We ran derived from AMSET without the carriers' screening of phonons (r²SCAN's bands fitted to HSE06's, with spin-orbit coupling), and from the phonons' Boltzmann equation (r²SCAN+U) on the barium copper scandium oxide Ba2CuScO4 (P4/mmm) and found that its zT_max (n-type, 300 K, calculated κ_lat) is 0.0148.
We ran derived from AMSET without the carriers' screening of phonons (r²SCAN's bands fitted to HSE06's, with spin-orbit coupling), and from the phonons' Boltzmann equation (r²SCAN+rVV10) on chalcopyrite silver gallium ditelluride (temperature: 300, bands: hse06, carriers: electrons, doping: 19) and found that its zT_max (n-type, 300 K, calculated κ_lat) is 0.102.